trigonal B1 In1 N1 Sb1 (No. 156), +2.4% biaxial strain in the (0001) plane by PBEsol → calculated band gap 0.00 eV
hexagonal barium acetylide (No. 191) by PBE → calculated band gap 0.00 eV